First-principles data

At the r2SCAN level, an additional Ba atom in porous low-k organosilicate (SiCOH) containing two CH3 groups for every three Si (charge +2, mean over cells' lowest sites) (remark: the glass is a bond-switching model) shows an electrons lost by Ba according to Bader charge analysis of 1.72 e and a net spin magnetization of 0.0 μ_B.